Simulation summary

a shorted capacitor of wurtzite Al0.67Sc0.33N (0001) between Al(111) electrodes, 8 cation planes thick, ordered alloy with zigzag chains of the rarer cation, fcc Al strained to fit the film, abrupt single-domain model, polarized from bottom to top, with one N moved from the film's outermost layer into the electrode at the bottom interface, one per 55 Å², neutral cell, planes counted from the interface that the polarization points away from | r²SCAN+rVV10 (remark: not checked against measurements; an electrode reconstructed) | defect-induced band shift in cation layer 7 with respect to the Fermi level: -0.03 eV | defect-induced band shift in cation layer 8 with respect to the Fermi level: -0.03 eV